Calculated properties

Within LDA, a (11-20)-oriented surface of NaLuSe2 (space group R-3m) (film 8.0 angstroms in thickness) (remark: doubtful: it includes the strain energy of another functional's geometry) is found to have a surface energy of 0.80 J/m².
Within WC, a (11-20)-oriented surface of Mg2PbS3 (space group P-3m1) (film 3.8 angstroms in thickness) (remark: doubtful: it includes the strain energy of another functional's geometry) is found to have a surface energy of 0.55 J/m².